Task: estimate the DFT-PBEsol result for HfMnH6 (R-3m).
Answer: net moment 0.12 μB/atom